Simulation summary

formula, space group, theory, result
CsAcF4, "P4/mmm, no. 123", r²SCAN shifted to the HSE06 gap, long-wavelength index of refraction 1.51; high-frequency dielectric constant 2.29; optical constant n at 589 nm 1.52; optical birefringence (λ → ∞) 0.007; birefringence at a wavelength of 589 nm 0.008; Abbe coefficient 91
MgNi2RhN, "P4/mmm, no. 123", r2SCAN, V_zz(Mg) 0.98 ×10²¹ V/m²; quadrupole asymmetry parameter for magnesium 0.00; magnitude of e²qQ/h at the Mg site 4.69 MHz; highest ν_NQR(Mg) 1.41 MHz; V_zz(Ni) 4.79 ×10²¹ V/m²; quadrupole asymmetry parameter for nickel 0.61
Ni3Te2, P21/m, r2SCAN, number of electrons in occupied 3d states per Ni atom 8.9; occupied Ni 3d band center relative to the Fermi level -1.89 eV; number of electrons in occupied 5s states per Te atom 1.8; occupied Te 5s band center relative to the Fermi level -12.53 eV; number of electrons in occupied 5p states per Te atom 4.3; occupied Te 5p band center relative to the Fermi level -4.61 eV
CaPbBr4, "C2/m, no. 12", r²SCAN+rVV10, mean Bader charge on calcium atoms 1.56 e; mean Bader charge on lead atoms 1.19 e; mean Bader charge on bromine atoms -0.69 e
Ba2InBi2, "P4/mbm, no. 127", r²SCAN+rVV10, Fermi-level density of states g(E_F) in the presence of SOC 0.33 per eV per atom
BaNiHfS3, "P21/m, no. 11", r2SCAN, total m_s (with SOC) 0.11 μB per formula unit
RhPt9Cu2, "P4/mmm, no. 123", r2SCAN, number of electrons in occupied 4d states per Rh atom 8.2; occupied Rh 4d band center relative to the Fermi level -2.77 eV; number of electrons in occupied 5d states per Pt atom 8.9; occupied Pt 5d band center relative to the Fermi level -3.48 eV; number of electrons in occupied 3d states per Cu atom 9.7; occupied Cu 3d band center relative to the Fermi level -2.22 eV
Na3BaSr2As2P, "Amm2, no. 38", HSE06, computed minimum direct band gap 1.76 eV; computed band gap including spin-orbit coupling 1.74 eV